First-principles data

beta-BaCu<sub>2</sub>S<sub>2</sub>, +3% biaxial strain in (001), no Poisson relaxation by PBEsol -> strain energy 16.30 meV/atom, average in-plane stress (σ<sub>xx</sub> + σ<sub>yy</sub>)/2 (tensile > 0) 4.560 GPa
TaRhAl<sub>2</sub> in P4/mmm, #123 by MACE-MPA-0 (machine-learned potential) -> average volume per atom 15.2 Å3/atom